Task: estimate the DFT (r2SCAN) result for AcCdNa₂F₈ (No. 47).
Answer: Cd local moment 0.05 Bohr magnetons